Calculated properties

Within r²SCAN+rVV10, a parallel bilayer of CdI2-type ZnBr2 on GaSe with its upper layer shifted 1/6 of the cell's long diagonal from AbbA AbC stacking (sites lettered from the bottom, anions in capitals, strained to a common lattice, AbbA BcA is at 1/3) (remark: not checked against measurements) is found to have an energy relative to AbbA BcA stacking of 36.07 meV per unit cell, an interlayer spacing between the facing atomic planes of 3.647 Å and an electrostatic potential step (vacuum above minus below) of 45.6 mV.